First-principles data

Compound	Symmetry	Case	Method	Remark	Result
gas-phase reaction Zr(NEt2)(OMe)3 → ZrH(OMe)3 + EtN=CHMe	-	-	transition-state theory on PBE0-D3(BJ)	not checked against measurements; the saddle lies below the separated products	log10 of the HPL rate constant k∞ in s⁻¹ at 200 °C -5.4; log10 of the HPL rate constant k∞ in s⁻¹ at 300 °C -2.2; log10 of the HPL rate constant k∞ in s⁻¹ at 400 °C 0.1
WOF3* → WOF2* + F* on the Si-terminated tetragonal WSi2(112) surface	-	-	optB88-vdW//rev-vdW-DF2	this method puts whole depositions too far uphill	energy change of the surface reaction, each species adsorbed on its own -0.42 eV
a single Ru adatom at an A step (with a square microfacet) of Pt(111)	-	-	transition-state theory on PBEsol	the same calculation in r2SCAN+rVV10 missed its lab check on barriers; the adatom is metastable, as it's lower once it enters or rearranges the surface	rate constant k(25 °C) per path for descent of the step by hopping 42 s⁻¹; rate constant k(100 °C) per path for descent of the step by hopping 6300 s⁻¹; rate constant k(250 °C) per path for descent of the step by hopping 1.9e+06 s⁻¹; rate constant k(400 °C) per path for descent of the step by hopping 4.5e+07 s⁻¹
carbon-doped oxide (SiCOH) with two CH3 for every three Si (amorphous Si27C18O45H54 model)	-	reaction Si-O + CH3OH → Si-OCH3 + H-O of one molecule with one Si-O bond, at one 1.63 Å bond picked for a low transition state and for a low product, with the attacked Si bonded to 4 O, and the leaving O to 2 Si at an angle of 126° to the bond, before the molecule comes	r2SCAN+rVV10	the glass is a bond-switching model	net charge on the attacked Si by Bader partitioning 3.26 e; leaving O Bader charge -1.64 e
polar dissociation of an isolated ReO2F2 molecule to ReOF2⁺ and O⁻ by electron impact	-	-	r2SCAN-D4//ωB97X-D3(BJ)	not checked against measurements; a ground state's spin is unsure	thermochemical threshold at 0 K 14.02 eV
antiparallel bilayer of SnS2 on GaSe sliding from AbbA BaC to AbbA CbA stacking	-	stacking notation starts at the bottom, capitals mark anions, common in-plane lattice imposed on the layers	r2SCAN+rVV10	not checked against measurements; the shear stress is rough	peak interlayer shear stress (out of AbbA BaC stacking) 307 MPa
zinc monoxide (ZnO)	P63mc	wurtzite, (0001)[2-1-10] shear, all other stress components relaxed	DFT-PBEsol	not checked against measurements	engineering shear strain at peak shear stress 26.7 %
S solute at the fcc Ir Σ5 (001) twist grain boundary	-	0.74 nm² per solute atom	DFT-r2SCAN	not checked against measurements	free surface segregation energy E_seg (bulk Ir substitutional reference, as-cleaved solute site, exothermic negative) -4.86 eV
alpha-gallium sesquioxide	-	titanium interstitial (Ti_i)	HSE06 + a hydrogenic model with r2SCAN's band mass	a lower state may be missing; not converged with the cell's size; less sure for a partly filled d or f shell; the host's gap may be too narrow; this method missed its lab check	(+2/+1) level relative to the valence band maximum 4.57 eV; (+2/+1) level's depth below the conduction band minimum 0.07 eV; (+1/0) level relative to the valence band maximum 4.62 eV; (+1/0) level's depth below the conduction band minimum 0.02 eV
aqueous oxidation of the Si-Si bond of Si(OSiH3)(SiH3)2-SiH3 (a cluster model of silicon under its native oxide) by H2O2	-	3 additional explicit water molecules, 1 M etchant, stepwise oxidation	ωB97M-V/C-PCM//B3LYP-D4	this method missed its lab check; in ωB97M-V/SMD it lies below a neighboring minimum, so is no barrier from that side	free energy of activation from the separated reactants to the first transition state at 25 °C (Si–O bond formation with 2 hydrogen transfers) 92.6 kJ/mol
dissociative attachment process e + IrO2H2 → H⁻ + IrO2H in the gas phase	-	-	B2GP-PLYP-D3(BJ)//ωB97X-D3(BJ)	not checked against measurements	thermochemical threshold at 0 K 1.07 eV
amorphous HfO2 with 6.7 OH per 100 Å² of surface	-	reaction Hf(NMe2)4 → HfC8H24N4(H)* (in which the surface's O-H bond parts, with what it took from the surface in brackets; Hf(NMe2)4 = tetrakis(dimethylamido)hafnium) at a full inhibitor layer of pivalic acid (bound by tBuCOOH + OH* → C5H9O2* + H2O; 3.3 per nm²), less one molecule per cell,, lateral cell area: 1.19 nm²	HSE06-D3(BJ)//r2SCAN+rVV10	not checked against measurements; an unconfirmed saddle; one patch of a glass that a learned potential made	E_TS relative to the separated reactants -0.32 eV; ΔE‡ (from the adsorbed state) 0.82 eV; change in transition-state energy on inhibition, inhibited minus uninhibited, most favourable site on each surface 2.15 eV